{"compound": "Ca7Ge2S6", "space_group": "R-3m", "system": "start: HSE06", "method": "G0W0 from HSE06", "lowest direct QP gap from one-shot GW starting from HSE06 [eV]": 1.98, "minimum direct gap minus fundamental gap (G0W0 on HSE06) [eV]": 0.12}
{"compound": "zinc-blende GaSb", "space_group": "F-43m", "system": "start: HSE06", "lab value": "band gap 0.75 eV (zincblende, 300 K, direct)", "method": "G0W0 from HSE06", "lowest direct QP gap from one-shot GW starting from HSE06 [eV]": 1.08, "minimum direct gap minus fundamental gap (G0W0 on HSE06) [eV]": 0.00}
{"compound": "Ag2HgSnTe2Se2", "space_group": "C2", "system": "start: HSE06", "method": "G0W0 from HSE06", "lowest direct QP gap from one-shot GW starting from HSE06 [eV]": 0.57, "minimum direct gap minus fundamental gap (G0W0 on HSE06) [eV]": 0.00}
{"compound": "Zn3(BO3)2", "space_group": "R3c", "system": "start: HSE06", "method": "G0W0 from HSE06", "lowest direct QP gap from one-shot GW starting from HSE06 [eV]": 6.08, "minimum direct gap minus fundamental gap (G0W0 on HSE06) [eV]": 0.00}
{"compound": "CsAgHfTe3", "space_group": "Cmcm", "system": "start: HSE06", "method": "G0W0 from HSE06", "lowest direct QP gap from one-shot GW starting from HSE06 [eV]": 0.63, "minimum direct gap minus fundamental gap (G0W0 on HSE06) [eV]": 0.00}
{"compound": "Y2Al2C3", "space_group": "R-3m", "system": "start: HSE06", "method": "G0W0 from HSE06", "lowest direct QP gap from one-shot GW starting from HSE06 [eV]": 0.66, "minimum direct gap minus fundamental gap (G0W0 on HSE06) [eV]": 0.30}
{"compound": "ZnSnN2", "space_group": "P-4m2", "system": "start: HSE06", "method": "G0W0 from HSE06", "lowest direct QP gap from one-shot GW starting from HSE06 [eV]": 1.46, "minimum direct gap minus fundamental gap (G0W0 on HSE06) [eV]": 0.00}